| Formula | System | Theory | Remark | Result |
|---|---|---|---|---|
| Ir(acac)(CO)2(a) → Ir(CH3C(O)CC(CH3)O)(CO)2(a) + H(a) over Ir(211) with 2.2 nm⁻² of preadsorbed B | 1.82 nm² cell, acac: acetylacetonate | harmonic transition-state theory on rev-vdW-DF2 | this method missed its lab check on clean surfaces' barriers; may be too fast, as any rise to the separated fragments isn't counted | log10 of the rate constant of the forward reaction in s⁻¹ at 200 °C 3.1; log10 of the rate constant of the forward reaction in s⁻¹ at 300 °C 4.7; log10 of the rate constant of the forward reaction in s⁻¹ at 400 °C 5.8; log10 of the reaction probability per gas-surface collision at 300 °C 0.0 |
| reaction Mo(CH2CHCH2)Cp(CO)2* → Mo(CH2CHCH2)(CO)2* + (Cp)* on Mo(321) precovered with 1.8 (Cp) per nm² | 1.67 nm² cell | harmonic transition-state theory on RPBE//rev-vdW-DF2 | an adsorbate's ring lies on the surface, and has nearly left its metal; it may split as it lands; the barrier may be far too high, as the path may not begin at the reactant's lowest pose; a lower path, on which other bonds change too, may exist; only an estimate, as no saddle converged; may be too fast, as any rise to the separated fragments isn't counted | log10 of the rate constant of the forward reaction in s⁻¹ at 200 °C -35.9; log10 of the rate constant of the forward reaction in s⁻¹ at 300 °C -26.9; log10 of the rate constant of the forward reaction in s⁻¹ at 400 °C -20.6 |
| reaction Mo(CH3C(CH2)(CH3)N)((CH3)3CN)* → Mo((CH3)3CN)* + CH3C(CH2)(CH3)N* on Si-terminated Mo5Si3(110) | - | harmonic transition-state theory on rev-vdW-DF2 | this method missed its lab check on barriers | log10 of the rate constant of the forward reaction in s⁻¹ at 200 °C 1.1; log10 of the rate constant of the forward reaction in s⁻¹ at 300 °C 3.2; log10 of the rate constant of the forward reaction in s⁻¹ at 400 °C 4.7; log10 of the reverse rate constant in s⁻¹ at 300 °C, per site at unit coverages 6.8 |
| the reaction Al(CH3)2Cl* → Al(CH3)2* + Cl* on Al/Ni-terminated NiAl(110) precovered with 1.2 iPr-amd per nm² | 1.64 nm² cell, iPr-amd: N,N'-diisopropylacetamidinate | harmonic transition-state theory on r2SCAN+rVV10//rev-vdW-DF2 | the same calculation in rev-vdW-DF2 missed its lab check on clean surfaces' barriers; may be too fast, as any rise to the separated fragments isn't counted | log10 of the rate constant of the forward reaction in s⁻¹ at 200 °C 9.1; log10 of the rate constant of the forward reaction in s⁻¹ at 300 °C 9.8; log10 of the rate constant of the forward reaction in s⁻¹ at 400 °C 10.2; log10 of the probability of reaction per impinging gas molecule at 300 °C, provided the layer does not block it 0.0 |